Simulation summary

1. MoIrCo5Al (Amm2): rSCAN (remark: doubtful: it includes the strain energy of another functional's geometry) formation enthalpy 0.00 eV atom⁻¹
2. tetragonal Sc2OsNi (P4/mmm): BEEF-vdW (remark: doubtful) density of states within about 0.2 eV of the Fermi energy 0.386 states/eV per atom
3. Mn2Al2Si (P-3m1): DFT-HSE06 (remark: doubtful) B0 71 GPa
4. Mg7Se6Te (R3m): DFT-PBEsol formation enthalpy -1.15 eV atom⁻¹